Calculated properties

At the r2SCAN level, CuGePSe (R3m, #160) shows a density of 5.022 g/cm³, a mean distance to the nearest neighbour of 2.279 Å, a lattice constant a of 3.846 Å, a lattice constant c of 19.05 Å and a mean distance from the Se site to its 4 nearest neighbours of 2.369 Å.